| compound | system | method | remark | a$_{iso}$(⁹¹Zr) [MHz] |
|---|---|---|---|---|
| monoclinic ZrO$_2$ | Ta-on-Zr substitution, charge 0, spin 1/2, about C1 symmetry, nucleus: Zr with 7 O at 2.06 to 2.27 Å, 3.47 Å from the atom with the most spin | hybrid DFT (HSE06) | hardly checked against measurements for such a metal; the isotropic part is numerically unsure by about 3 MHz; the isotropic part lacks core polarization | -3.92 |